First-principles data

We ran optB88-vdW//rev-vdW-DF2 on the reaction Al(CH3)2ClI* + Cu* → Al(CH3)ClI* + Cu(CH3)* on Al/Cu-terminated η2-CuAl(001) (axes b < c < a) (remark: this method puts whole depositions too far uphill) and found that its surface reaction energy ΔE, each adsorbate in its own cell is -0.51 eV.
When a loss peak (mostly the Si-H stretch of SiH bonded to three Ge) in the infrared difference spectrum (after less before, reacting groups only, field normal to the surface, 20 cm-1 line width) of the step Si-H* + Hf(NEtMe)4 → Si-Hf(NEtMe)3* + HNEtMe on Si0.5Ge0.5(100)-(2×1), with one H on each dimer atom (1.2 nm² cell) is calculated with r2SCAN+rVV10 (remark: not checked against measurements; one random arrangement of the alloy; the product may have lower forms), the loss of infrared intensity per cell, expressed as that of a single line of equal height is 20 km/mol.
When In-O bond scission in In(OH)2(H2O)-OSi(OH)3 (In silicate cluster model) by H2O2 in water without O-O bond cleavage (pathway with the entering group first bound to the metal, at 1 M etchant with 3 more explicit waters) is calculated with r2SCAN-D4/SMD//B3LYP-D4 (remark: this method missed its lab check; includes the metal's uptake of water; the metal may hold too few waters; forms with a further bridge, which can be much lower, were left out), the relative Gibbs energy of IM3 (bond unbroken, new non-aqua ligand on the metal center, separated reactants = 0, 25 °C) is -26.9 kJ/mol and the relative Gibbs energy of the post-reaction complex (25 °C, separated reactants as zero) is -33.2 kJ/mol.
We ran all-electron r2SCAN ΔSCF on r2SCAN+rVV10 geometries on an O atom (bonded to 2 O) of gaseous ozone (O3) (molecule in vacuo) and found that its E_B(O 1s) − E_B(O 1s of O bonded to 2 H in gas-phase H2O) is 7.33 eV.
We ran r2SCAN ΔSCF on the complex formed by a W-on-Hf substitution and an Y-on-Zr substitution in ZrHfO4 (Pc) (polar orthorhombic phase, Hf and Zr in alternate (001) planes, charge +1, atom: W with 7 O at 1.84 to 2.24 Å, part of the defect) (remark: such values missed their lab check, which had only other elements) and found that its W 4f core-level shift with respect to W_Hf in the +2 charge state is -0.20 eV, its W 4f initial-state CLS vs. W_Hf (q = +2) is -0.23 eV and its core-hole screening contribution to the W 4f binding-energy shift with respect to substitutional W_Hf with charge +2 is 0.03 eV.
When the reaction O-InMe(dmp)* + H2O → O-In(OH)(dmp)* + CH4 (co-reactant's ligand exchange; following O-H* + InMe2(dmp) → O-InMe(dmp)* + CH4; the grafted In is bonded to one O and one OH of the surface; dmp = 3-dimethylaminopropyl) on hydroxylated wurtzite ZnO(0001) surface with a bridging OH density of 5.6 nm⁻² (surface cell area 1.08 nm²) is calculated with RPBE//r2SCAN+rVV10 (remark: not checked against measurements; other bonds change too; the polar slab has an unscreened field; the reference surface relaxed to a lower form), the overall reaction energy, from separated reactants to separated products is -1.21 eV, the energy change from separated reactants to products still adsorbed on the surface is -0.67 eV and the energy cost of desorbing the gaseous product from the surface is -0.54 eV.
We ran BEEF-vdW on rev-vdW-DF2 geometries on an ordered monolayer of the sulfonic acid C10H5F17O3S (R-SO3H → RSO3* + H*, R = 1H,1H,2H,2H-perfluorodecyl, H* on a surface anion) on pristine (110) surface of rutile SnO2 (molecular coverage 2.33 nm⁻², 1 per periodic cell) (remark: this kind of calculation missed its lab check; sensitive to the slab's thickness; such changes were mostly too negative) and found that its coating-induced vacuum level shift without band bending is -0.79 eV.
We ran ωB97M-V/C-PCM//B3LYP-D4 on the splitting of ScCl2(H2O)-OSc(OH)2(H2O) (Sc2O3 model cluster) at the Sc–O bond by H2O2 (its O–O bond remaining unbroken) under aqueous conditions (pathway other than the lowest located, new ligand first coordinates at the metal center, 3 additional waters treated explicitly, 1 molar etchant) (remark: this method missed its lab check; the metal has fewer neighbors than in many solids, so may react far more easily than its film; the metal may hold too few waters; ωB97M-V's barriers on metals are below measured ones; forms with a further bridge, which can be much lower, were left out) and found that its effective activation Gibbs energy at 25 °C (maximum rise above the lowest preceding minimum, reactants included) is 74.2 kJ/mol.
When the band of the Ga-O stretch of O bonded to Ga and Si (mixed with the antisymmetric Si-O stretch of O bonded to Ga and Si; the higher in wavenumber of 2 such; one mode per cell) at the reacting site after the step O-H* + O-SiMe2(NMe2)* → (O)2SiMe2* + HNMe2 (earlier: SiMe2(NMe2)2 binds at O-H and loses NMe2 as HNMe2) on amorphous InGaZnO4 surface model (OH coverage = 6.9 nm⁻²) (1.2 nm² supercell) is calculated with rev-vdW-DF2 (remark: such values missed their lab check in r2SCAN+rVV10; one small patch, and a learned potential made the glass; the product may have lower forms), the harmonic vibrational wavenumber ν̃ is 548 1/cm.
We ran DFT (PBEsol) on vacancy-mediated diffusion of substitutional Cr paired with a vacancy on the Ni sublattice along the Σ3 (111)[1-10] symmetric tilt boundary of CsCl-type NiAl (remark: not checked against measurements) and found that its energy of the defect at the boundary minus that of the same defect in bulk NiAl is -0.50 eV.
We ran DD-PBE0 on HSE06 geometries on the complex formed by an In-on-Hf substitution and a Ti-on-Hf substitution in m-HfO2 (charge 0, spin 1/2, about C1 symmetry, nucleus: Ti with 7 O at 1.89 to 2.27 Å, part of the defect, 2.05 Å from the atom with the most spin) (remark: transition-metal guests' couplings missed their lab check; a lower, rearranged state exists; much of the isotropic part may be the PAW potential's error; the orbital term is left out, and may be large) and found that its ⁴⁷Ti Fermi contact term a_iso is 3.41 MHz.
When the reaction Mo(OH)Cl4* → MoOCl4* + H* on Si-terminated Mo5Si3(110) is calculated with harmonic transition-state theory on optB88-vdW//rev-vdW-DF2 (remark: the same calculation in rev-vdW-DF2 missed its lab check on barriers), the log₁₀ of the forward rate constant k_f (s⁻¹) at 200 °C is 5.7, the log₁₀ of the forward rate constant k_f (s⁻¹) at 300 °C is 7.0, the log₁₀ of the forward rate constant k_f (s⁻¹) at 400 °C is 7.9 and the log10 of the backward rate constant in site⁻¹ s⁻¹ at 300 °C and unit coverages is 4.4.
When the band of the antisymmetric Si-N stretch of NH2 bonded to two Si (one mode per cell) at the reacting site before the step N-MoCl4* + NH3 → N-MoCl3(NH2)* + HCl (earlier: MoCl5 binds at N-H and loses Cl as HCl; one surface proton had also moved) on (0001) face of beta-Si3N4 carrying 6.0 NH2 sites and 6.0 NH sites per nm² (1.5 nm² supercell) is calculated with r2SCAN+rVV10 (remark: not checked against measurements; less sure, as it couples to atoms that were held), the surface-normal component of the infrared intensity per cell is 0.6 km/mol.
We ran r2SCAN+rVV10 on a short-circuited W(110)/HfO2(001)/W(110) capacitor with a polar Pca2_1 film (8 cation planes thick, bcc W strained to fit the film, abrupt single-domain model, polarization counted from cubic fluorite, with 1/2 O added and 1/2 H added for each outermost cation at its top interface) (remark: not checked against measurements; such voltages were far off in lab checks, mostly with the wrong sign) and found that its built-in voltage (Φ_Bn,top − Φ_Bn,bottom)/q at D = 0 is -0.02 V.
We ran rev-vdW-DF2 on CH3CH(CH3)O adsorbed on Si/Ti-terminated C54-TiSi2(131) (axes a < b < c) and found that its minimum adsorbate–surface O–Ti distance is 1.78 Å, its internal C-C bond length of the adsorbate is 1.52 Å and its d_C–O of the adsorbed species is 1.42 Å.
We ran hybrid DFT (HSE06) on W on La's site in rhombohedral LaAlO3 (R-3c) (remark: a charge may not be stable) and found that its minimum stable charge q_min is -2 e.
We ran PBE0-D3(BJ)/SMD//B3LYP-D4 with 12 explicit outer waters on the ligand exchange reaction [Ir(H2O)6]³⁺ + C3H3N2⁻ → [Ir(C3H4N2)(OH)(H2O)4]²⁺ + H2O in water (ligand, in any protonation state: imidazole) (remark: the same calculation in ωB97M-V/SMD missed its lab check; the method's mean absolute error on like measurements is 3.3 log units) and found that its log K for binding at 25 °C is 25.0.
We ran RPBE//rev-vdW-DF2 on the reaction Co(cyclo[C(CHCH3)CHCHCHCH])(EtCp)* → Co(EtCp)* + cyclo[C(CHCH3)CHCHCHCH]* on Co(0001) (remark: an adsorbate's ring lies on the surface, and has nearly left its metal) and found that its barrier height from the adsorbed reactant to the transition state is 1.06 eV.
We ran PBEsol ΔSCF on r2SCAN+rVV10 geometries on a Cl atom (in Cl2Sn; bonded to Sn; one of 2 alike) of the adsorbed product of the step O-H* + O-SnCl3* → (O)2SnCl2* + HCl (earlier: SnCl4 binds at O-H and loses Cl as HCl) on amorphous SiO2 with 4.1 OH per nm² (coverage 0.69 per nm²) (remark: not checked against measurements; one small patch, and a learned potential made the glass; the surface is metastable, as it has a lower form; the product may have lower forms) and found that its chemical shift ΔE_b of the chlorine 2p3/2 binding energy relative to chlorine bonded to tin in SnCl4 vapour is -0.68 eV.
We ran optB88-vdW//rev-vdW-DF2 on MoO2(ads) on Mo(111) (1.2 nm² surface supercell) (remark: not checked against measurements) and found that its ΔE_ads per adsorbate (mean, 8.3 nm^-2, negative = exothermic) is -6.19 eV, its ΔE_ads per adsorbate (mean, 10.0 nm^-2, negative = exothermic) is -5.98 eV, its ΔE_ads per adsorbate (mean, 10.8 nm^-2, negative = exothermic) is -5.84 eV and its ΔE_ads per adsorbate (mean, 11.6 nm^-2, negative = exothermic) is -5.62 eV.
We ran DD-PBE0 on HSE06 geometries on the complex formed by a Li-on-Ga substitution and a Mn-on-Ga substitution in GaN (charge -2, spin 2, about Cs symmetry, nucleus: Mn with 4 N at 1.85 to 2.04 Å, part of the defect and with the most spin) (remark: not checked against measurements) and found that its manganese-55 quadrupolar coupling constant is -16.9 MHz.
We ran DFT (r2SCAN) on B at the Σ17 (530)[001] symmetric tilt grain boundary in bcc W (most stable site, one solute atom per 0.88 nm²) and found that its distance from the B solute to the nearest W atom is 2.21 Å, its Bader charge on the B solute atom is -1.12 e and its atomic volume of the B solute (Voronoi) is 11.3 Å3.
We ran r2SCAN+rVV10//rev-vdW-DF2 on the step HCl* → Cl* + H* on the Si-terminated TaSi2(10-12) surface with a Cl precoverage of 9.2 nm⁻² (1.53 nm² surface supercell) (remark: the same calculation in rev-vdW-DF2 missed its lab check on clean surfaces' barriers; the layer has a lower arrangement that the search missed; the surface itself rearranges; the layer rearranges into a higher form than its reference, and a lower one may exist; may include a further rebuilding of the surface; the layer is metastable) and found that its apparent activation energy relative to the gas-phase reactant is 1.02 eV and its ΔΔE_TS (covered − clean, each vs. gas phase) is 1.18 eV.
When a Bi-on-Pb substitution in galena (PbS) (Fm-3m) is calculated with r2SCAN+rVV10 with HSE06 band edges (remark: a further charge may be stable; this method missed its lab check), the highest stable charge q is 1 e and the minimum stable charge q_min is 0.00 e.